monoclinic HfO₂, substitutional gold impurity at the hafnium site, charge 0, spin 1/2, about C1 symmetry, nucleus: Hf with 7 O at 2.04 to 2.26 Å, 2.1 Å from the atom with the most spin
functional: DFT-HSE06
remark: this charge is never the stable one; the isotropic part lacks core polarization
¹⁷⁷Hf principal hyperfine coupling constant (smallest in magnitude): -18.3 MHz
¹⁷⁷Hf principal hyperfine coupling constant (middle by magnitude): -19.1 MHz
¹⁷⁷Hf HFC principal value A_ii (greatest in magnitude): -21.3 MHz